Simulation summary

C₁₀H₈ClN₃O₂ [No. 2] | r2SCAN with spin–orbit coupling | SOC-induced valence-band spin splitting 0.00 meV | coefficient α of the SOC-induced valence-band spin splitting 0.00 eV Å | spin-orbit-induced spin splitting in the conduction band 0.00 meV | spin-splitting coefficient α for conduction electrons 0.00 eV Å
Cs₃VO₃S [No. 11] | r2SCAN with spin–orbit coupling | SOC-induced valence-band spin splitting 0.00 meV | coefficient α of the SOC-induced valence-band spin splitting 0.00 eV Å | spin-orbit-induced spin splitting in the conduction band 0.00 meV | spin-splitting coefficient α for conduction electrons 0.00 eV Å
K₃ScTa₂O₈ [No. 164] | r2SCAN with spin–orbit coupling | SOC-induced valence-band spin splitting 0.00 meV | coefficient α of the SOC-induced valence-band spin splitting 0.00 eV Å | spin-orbit-induced spin splitting in the conduction band 0.00 meV | spin-splitting coefficient α for conduction electrons 0.00 eV Å
(NH4)2PtBr6 [Fm-3m] | r2SCAN with spin–orbit coupling | SOC-induced valence-band spin splitting 0.00 meV | coefficient α of the SOC-induced valence-band spin splitting 0.00 eV Å | spin-orbit-induced spin splitting in the conduction band 0.00 meV | spin-splitting coefficient α for conduction electrons 0.00 eV Å
wurtzite-derived cadmium germanium nitride | r2SCAN with spin–orbit coupling | SOC-induced valence-band spin splitting 0.00 meV | spin-orbit-induced spin splitting in the conduction band 0.00 meV
SrPb(CN2)Cl2 [Cm] | r2SCAN with spin–orbit coupling | SOC-induced valence-band spin splitting 2 meV | coefficient α of the SOC-induced valence-band spin splitting 0.15 eV Å | spin-orbit-induced spin splitting in the conduction band 180 meV | spin-splitting coefficient α for conduction electrons 0.67 eV Å
Ba₂OF₂ [No. 72] | r2SCAN with spin–orbit coupling | SOC-induced valence-band spin splitting 0.00 meV | coefficient α of the SOC-induced valence-band spin splitting 0.00 eV Å | spin-orbit-induced spin splitting in the conduction band 0.00 meV | spin-splitting coefficient α for conduction electrons 0.00 eV Å
Ag₅Au₃S₄ [No. 1] | r2SCAN with spin–orbit coupling | SOC-induced valence-band spin splitting 15 meV | coefficient α of the SOC-induced valence-band spin splitting 0.14 eV Å | spin-orbit-induced spin splitting in the conduction band 27 meV
Hf(HPO4)2·H2O [P21/c] | r2SCAN with spin–orbit coupling | SOC-induced valence-band spin splitting 0.00 meV | coefficient α of the SOC-induced valence-band spin splitting 0.00 eV Å | spin-orbit-induced spin splitting in the conduction band 0.00 meV | spin-splitting coefficient α for conduction electrons 0.00 eV Å
Ni(SeO₃)₂ [No. 14] | r2SCAN with spin–orbit coupling | SOC-induced valence-band spin splitting 0.00 meV | coefficient α of the SOC-induced valence-band spin splitting 0.00 eV Å | spin-orbit-induced spin splitting in the conduction band 0.00 meV | spin-splitting coefficient α for conduction electrons 0.00 eV Å
C₁₁H₉Cl₂N₃O [No. 2] | r2SCAN with spin–orbit coupling | SOC-induced valence-band spin splitting 0.00 meV | coefficient α of the SOC-induced valence-band spin splitting 0.00 eV Å | spin-orbit-induced spin splitting in the conduction band 0.00 meV | spin-splitting coefficient α for conduction electrons 0.00 eV Å
BaBi₂O₄ [No. 166] | r2SCAN with spin–orbit coupling | SOC-induced valence-band spin splitting 0.00 meV | coefficient α of the SOC-induced valence-band spin splitting 0.00 eV Å | spin-orbit-induced spin splitting in the conduction band 0.00 meV | spin-splitting coefficient α for conduction electrons 0.00 eV Å
LiNb6Cl19 [Pmma] | r2SCAN with spin–orbit coupling | SOC-induced valence-band spin splitting 0.00 meV | coefficient α of the SOC-induced valence-band spin splitting 0.00 eV Å | spin-orbit-induced spin splitting in the conduction band 0.00 meV | spin-splitting coefficient α for conduction electrons 0.00 eV Å
Sb₂O₅ (antimonic oxide) [No. 15] | r2SCAN with spin–orbit coupling | SOC-induced valence-band spin splitting 0.00 meV | coefficient α of the SOC-induced valence-band spin splitting 0.00 eV Å | spin-orbit-induced spin splitting in the conduction band 0.00 meV | spin-splitting coefficient α for conduction electrons 0.00 eV Å
K₃AcBi₂S₆ [No. 12] | r2SCAN with spin–orbit coupling | SOC-induced valence-band spin splitting 0.00 meV | coefficient α of the SOC-induced valence-band spin splitting 0.00 eV Å | spin-orbit-induced spin splitting in the conduction band 0.00 meV | spin-splitting coefficient α for conduction electrons 0.00 eV Å
C₈H₄ClNO₂ [No. 33] | r2SCAN with spin–orbit coupling | SOC-induced valence-band spin splitting 1 meV | spin-orbit-induced spin splitting in the conduction band 0.00 meV
Cs₃AlO₃ [No. 14] | r2SCAN with spin–orbit coupling | SOC-induced valence-band spin splitting 0.00 meV | coefficient α of the SOC-induced valence-band spin splitting 0.00 eV Å | spin-orbit-induced spin splitting in the conduction band 0.00 meV | spin-splitting coefficient α for conduction electrons 0.00 eV Å
Ge₂P₂S₆ [No. 14] | r2SCAN with spin–orbit coupling | SOC-induced valence-band spin splitting 0.00 meV | coefficient α of the SOC-induced valence-band spin splitting 0.00 eV Å | spin-orbit-induced spin splitting in the conduction band 0.00 meV | spin-splitting coefficient α for conduction electrons 0.00 eV Å
C₁₀H₈ClCuN₂S [No. 2] | r2SCAN with spin–orbit coupling | SOC-induced valence-band spin splitting 0.00 meV | coefficient α of the SOC-induced valence-band spin splitting 0.00 eV Å | spin-orbit-induced spin splitting in the conduction band 0.00 meV | spin-splitting coefficient α for conduction electrons 0.00 eV Å
AgSbTeO₆ [No. 163] | r2SCAN with spin–orbit coupling | SOC-induced valence-band spin splitting 0.00 meV | coefficient α of the SOC-induced valence-band spin splitting 0.00 eV Å | spin-orbit-induced spin splitting in the conduction band 0.00 meV | spin-splitting coefficient α for conduction electrons 0.00 eV Å
CsKTeF6 [P3] | r2SCAN with spin–orbit coupling | SOC-induced valence-band spin splitting 0.00 meV | spin-orbit-induced spin splitting in the conduction band 42 meV | spin-splitting coefficient α for conduction electrons 0.31 eV Å
BaSnS₂ [No. 14] | r2SCAN with spin–orbit coupling | SOC-induced valence-band spin splitting 0.00 meV | coefficient α of the SOC-induced valence-band spin splitting 0.00 eV Å | spin-orbit-induced spin splitting in the conduction band 0.00 meV | spin-splitting coefficient α for conduction electrons 0.00 eV Å
C₂₀H₁₇NO [No. 2] | r2SCAN with spin–orbit coupling | SOC-induced valence-band spin splitting 0.00 meV | coefficient α of the SOC-induced valence-band spin splitting 0.00 eV Å | spin-orbit-induced spin splitting in the conduction band 0.00 meV | spin-splitting coefficient α for conduction electrons 0.00 eV Å
Na2ZnBe2O4 [C2/m] | r2SCAN with spin–orbit coupling | SOC-induced valence-band spin splitting 0.00 meV | coefficient α of the SOC-induced valence-band spin splitting 0.00 eV Å | spin-orbit-induced spin splitting in the conduction band 0.00 meV | spin-splitting coefficient α for conduction electrons 0.00 eV Å
C12H10Cl2N2S2 [P21/c] | r2SCAN with spin–orbit coupling | SOC-induced valence-band spin splitting 0.00 meV | coefficient α of the SOC-induced valence-band spin splitting 0.00 eV Å | spin-orbit-induced spin splitting in the conduction band 0.00 meV | spin-splitting coefficient α for conduction electrons 0.00 eV Å
AgMgPO₄ [No. 82] | r2SCAN with spin–orbit coupling | SOC-induced valence-band spin splitting 35 meV | spin-orbit-induced spin splitting in the conduction band 0.00 meV
TeSeO [No. 11] | r2SCAN with spin–orbit coupling | SOC-induced valence-band spin splitting 0.00 meV | coefficient α of the SOC-induced valence-band spin splitting 0.00 eV Å | spin-orbit-induced spin splitting in the conduction band 0.00 meV | spin-splitting coefficient α for conduction electrons 0.00 eV Å
BaSb₂S₄ [No. 63] | r2SCAN with spin–orbit coupling | SOC-induced valence-band spin splitting 0.00 meV | coefficient α of the SOC-induced valence-band spin splitting 0.00 eV Å | spin-orbit-induced spin splitting in the conduction band 0.00 meV | spin-splitting coefficient α for conduction electrons 0.00 eV Å
Cs₃PdBr₅ [No. 127] | r2SCAN with spin–orbit coupling | SOC-induced valence-band spin splitting 0.00 meV | coefficient α of the SOC-induced valence-band spin splitting 0.00 eV Å | spin-orbit-induced spin splitting in the conduction band 0.00 meV | spin-splitting coefficient α for conduction electrons 0.00 eV Å
Sr₂GaNbO₆ [No. 12] | r2SCAN with spin–orbit coupling | SOC-induced valence-band spin splitting 0.00 meV | coefficient α of the SOC-induced valence-band spin splitting 0.00 eV Å | CB split-off energy 0.10 eV | spin-orbit-induced spin splitting in the conduction band 0.00 meV | spin-splitting coefficient α for conduction electrons 0.00 eV Å
WMo₃Se₂S₆ [No. 187] | r2SCAN with spin–orbit coupling | SOC-induced valence-band spin splitting 0.00 meV | spin-orbit-induced spin splitting in the conduction band 3 meV
Na₂SnTeO₆ [No. 163] | r2SCAN with spin–orbit coupling | SOC-induced valence-band spin splitting 0.00 meV | coefficient α of the SOC-induced valence-band spin splitting 0.00 eV Å | spin-orbit-induced spin splitting in the conduction band 0.00 meV | spin-splitting coefficient α for conduction electrons 0.00 eV Å